{"compound": "Co(0001) (clean) vs. a-HfO2 (6.7 OH nm⁻²)", "system": "initial uptake of tetrakis(dimethylamido)hafnium after the inhibitor (dimethylamino)trimethylsilane (100 Pa; a full layer wherever it stays), precursor at 10 Pa", "method": "transition-state theory on r2SCAN+rVV10 (no better than guessing on published processes)", "remark": "this method missed its lab check on sticking probabilities; first steps on ideal surfaces, not a film's selectivity; one patch of a glass that a learned potential made; the limits are for a further step that takes 1 s or no time; this approach missed its lab check on selectivity; uptake on Co(0001) may be too high; uptake on HfO2 is rough", "lower limit of log10 of the uptake rate on Co(0001) over that on HfO2 (150 °C)": -7.2, "lower limit of log10 of the uptake rate on Co(0001) over that on HfO2 (250 °C)": -5.4, "upper limit of log10 of the uptake rate on Co(0001) over that on HfO2 (150 °C)": 5.8, "upper limit of log10 of the uptake rate on Co(0001) over that on HfO2 (250 °C)": 5.2}